{"compound": "Al3 As4 B1", "space_group": "Cm, no. 8", "method": "GGA-PBEsol", "K0 [GPa]": 81}
{"compound": "Al6 Fe4 Mn1 Re1", "space_group": "C2/m, no. 12", "method": "PET-OMat-S (machine-learned potential)", "K0 [GPa]": 162}
{"compound": "Al6 Fe5", "space_group": "Immm, no. 71", "method": "MEAM (force field)", "K0 [GPa]": 105}
{"compound": "In2SeS4", "space_group": "C2/m", "method": "SevenNet-l3i5+D3(BJ) (machine-learned potential)", "K0 [GPa]": 19}
{"compound": "Br2 La2 Si1", "space_group": "C2/m, no. 12", "method": "r2SCAN+D3(BJ)", "K0 [GPa]": 25}
{"compound": "Co5 Cu3 Ni6 Ru1", "space_group": "P31m, no. 157", "method": "PET-OMat-S (machine-learned potential)", "K0 [GPa]": 172}
{"compound": "ordered PbSn2S1.5Se1.5", "space_group": "P2/m, no. 10", "method": "PET-OMat-S (machine-learned potential)", "K0 [GPa]": 49}
{"compound": "As2 P1 Sc4 Se1", "space_group": "P4/mmm, no. 123", "method": "HSEsol", "K0 [GPa]": 102}
{"compound": "Cs2HfBr2Cl3I", "space_group": "Fmm2", "method": "r²SCAN", "K0 [GPa]": 11}
{"compound": "Cd5 Hg1 S3 Se3", "space_group": "Cm, no. 8", "method": "Stillinger-Weber (force field)", "K0 [GPa]": 58}
{"compound": "C1 Ge10 Si1 Sn4", "space_group": "P1, no. 1", "method": "GFN1-xTB (tight binding)", "K0 [GPa]": 48}
{"compound": "CaSnGe3O9", "space_group": "C2", "method": "rigid-ion Morse (force field)", "K0 [GPa]": 92}